compound & symmetry & case & functional & result & measured \\
\hline
Be2U2TiN5 & C2/m & - & r2SCAN & ρ 9.76 g/cm³; energy above the convex hull of competing phases 66 meV/atom; cohesive energy (E_coh) 6.20 eV atom⁻¹; density of states at the Fermi energy 0.29 per eV per atom & - \\
orthorhombic CsNiMnF6 & Imma & - & r2SCAN+U & ρ 4.31 g/cm³ & - \\
AlB2-type uranium diboride & - & - & PBE & ρ 13.02 g/cm³; energy above the convex hull of competing phases -162 meV/atom; cohesive energy (E_coh) 6.85 eV atom⁻¹; density of states at the Fermi energy 0.83 per eV per atom & density = 12.7 g/cm³ (298 K), cohesive energy = 430.3 kcal/mol (derived from formation enthalpy at 298 K) \\
monoclinic manganese(III) phosphate & P2_1/c & - & r2SCAN+U+rVV10 & ρ 3.07 g/cm³; energy above the convex hull of competing phases 84 meV/atom & MnPO4 (purpurite, Pnma): density = 3.4 g/cm³ \\
orthorhombic FeSbS & Fdd2 & spin-restricted & PBE & ρ 6.92 g/cm³; cohesive energy (E_coh) 3.89 eV atom⁻¹ & FeSbS (gudmundite, P21/c): density = 6.978 g/cm³ (298 K, X-ray diffraction) \\
orthorhombic Na2CuAlP2 & Ibam & - & vdW-DF3-opt2 & ρ 3.07 g/cm³; energy above the convex hull of competing phases -11 meV/atom & - \\
tetragonal Zr2RuIn8 & P4/mmm & - & r2SCAN & ρ 8.27 g/cm³; energy above the convex hull of competing phases 48 meV/atom; cohesive energy (E_coh) 3.62 eV atom⁻¹; density of states at the Fermi energy 0.46 per eV per atom & - \\
orthorhombic MnFeAs & Pnma & - & r2SCAN & ρ 7.21 g/cm³; energy above the convex hull of competing phases 81 meV/atom; cohesive energy (E_coh) 3.80 eV atom⁻¹; density of states at the Fermi energy 0.39 per eV per atom & - \\
monoclinic Ga2SnBr8 & C2/m & - & optB86b-vdW & ρ 4.01 g/cm³; energy above the convex hull of competing phases 3 meV/atom & - \\
CoMnO4H & P2/m & - & PBE & ρ 5.32 g/cm³; energy above the convex hull of competing phases 42 meV/atom; cohesive energy (E_coh) 4.66 eV atom⁻¹ & - \\
triclinic Cu2ZnTcO6 & P1 & - & r2SCAN & ρ 6.07 g/cm³; energy above the convex hull of competing phases 82 meV/atom; cohesive energy (E_coh) 4.43 eV atom⁻¹; density of states at the Fermi energy 0.07 per eV per atom & - \\
tetragonal YFe2Ge2 & I4/mmm & spin-restricted & r2SCAN & ρ 7.27 g/cm³; cohesive energy (E_coh) 4.51 eV atom⁻¹; density of states at the Fermi energy 0.793 per eV per atom & - \\
orthorhombic cesium metavanadate & Pbcm & - & r2SCAN+U & ρ 3.97 g/cm³; energy above the convex hull of competing phases -30 meV/atom & - \\
orthorhombic CsMo2Br7 & Fmm2 & - & rev-vdW-DF2 & ρ 5.06 g/cm³ & - \\
triclinic CuNiF6 & P-1 & - & r2SCAN+U & ρ 4.50 g/cm³; energy above the convex hull of competing phases 18 meV/atom & - \\
beta-silicon nitride & P6_3/m & - & r2SCAN & ρ 3.20 g/cm³; energy above the convex hull of competing phases -500 meV/atom; cohesive energy (E_coh) 6.02 eV atom⁻¹ & density = 3200 kg/m³ (β); Si3N4 (hexagonal): cohesive energy = 5.93 eV per atom (atomization energy from thermochemical data at 298 K) \\
trigonal PrIr2O6 & P-31m & - & PBE & ρ 8.34 g/cm³; energy above the convex hull of competing phases 17 meV/atom & - \\
hexagonal BaZnIn & P6_3/mmc & - & r2SCAN & ρ 5.46 g/cm³; energy above the convex hull of competing phases 68 meV/atom; cohesive energy (E_coh) 2.37 eV atom⁻¹; density of states at the Fermi energy 0.56 per eV per atom & - \\
Na2FeSiSe4 & I-4 & - & r2SCAN & ρ 3.57 g/cm³; energy above the convex hull of competing phases 43 meV/atom; cohesive energy (E_coh) 3.52 eV atom⁻¹ & - \\
orthorhombic K2CoMnO4 & C222_1 & - & r2SCAN & ρ 3.41 g/cm³; energy above the convex hull of competing phases 61 meV/atom; cohesive energy (E_coh) 4.32 eV atom⁻¹; density of states at the Fermi energy 0.10 per eV per atom & - \\
rhombohedral InRhO2(OH)2 & R3m & - & r2SCAN & ρ 5.82 g/cm³; cohesive energy (E_coh) 4.22 eV atom⁻¹ & - \\
rhombohedral KCuSc2Se4 & R3m & - & r2SCAN & ρ 4.51 g/cm³; energy above the convex hull of competing phases 16 meV/atom; cohesive energy (E_coh) 4.44 eV atom⁻¹ & - \\
orthorhombic Hf2IrGe & Amm2 & - & PBE & ρ 13.81 g/cm³; energy above the convex hull of competing phases 21 meV/atom; cohesive energy (E_coh) 6.77 eV atom⁻¹; density of states at the Fermi energy 0.45 per eV per atom & - \\
3R delafossite YCuO2 & - & - & r2SCAN & ρ 5.00 g/cm³; energy above the convex hull of competing phases 18 meV/atom; cohesive energy (E_coh) 6.02 eV atom⁻¹ & - \\